Computed values

CaPdF6 (Fm-3m)
functional: HSE06
remark: doubtful
harmonic average of the effective mass of holes over crystal directions: 4.438 mₑ

AuSiY (P-62m)
functional: PBEsol
remark: doubtful
bulk resistivity at room temperature: 97 μΩ·cm

Cd3Se3TeZn (Pm), -2.4% biaxial strain parallel to (010), zero out-of-plane strain
functional: PBEsol
remark: without LO-TO splitting
highest-frequency Γ mode without LO–TO splitting: 232 cm⁻¹

TiRuCN (P-3m1)
functional: PBEsol
lowest zone-center optical phonon frequency (negative if imaginary): -103.4 cm⁻¹

CuRhTe4 (P2/m), +0.8% uniaxial strain parallel to [100]
functional: SevenNet-l3i5 (machine-learned potential)
average volume per atom: 25 Å3/atom

BaCa2Bi2 (P-3m1)
functional: PBEsol
formation energy per atom: -0.9 eV per atom

Ta5W (P-3m1), under 8 GPa pressure
functional: r²SCAN
average volume per atom: 17 Å3/atom

Pb3Si2Sn5 (Cm)
functional: PBEsol
average volume per atom: 33 Å3/atom

Fe2MnPd3 (P4/mmm)
functional: LDA
remark: not the ground state
magnetic moment per atom: 1.8 Bohr magnetons per atom

InGa3P3As (Cm)
functional: HISS+SOC
calculated smallest direct gap: 2.141 eV

B3N2P (I-4m2), +1.5% (110) biaxial strain
functional: HSE06
calculated smallest direct gap: 2.666 eV

BaBi4Cs4Sr3 (I-42m), +1.6% (001) biaxial strain
functional: r²SCANh
calculated bandgap energy: 1.4 eV